{"compound": "PuLiRbCl5", "space_group": "C2/c", "method": "r²SCAN+rVV10", "hole mass (along c) [m_e]": 37}
{"compound": "AuSeO3", "space_group": "P-1", "method": "r²SCAN+rVV10", "hole mass (at 5° from b) [m_e]": 1.3, "hole mass (at 5° from the normal to the bc plane) [m_e]": 3.4, "hole mass (at 9° from the normal to the ab plane) [m_e]": 7.9}